Computed values

crystal & space group & method & bulk modulus B_0 [GPa] \\
\hline
RbKNaP & F-43m, no. 216 & DFT-PBEsol & 20 \\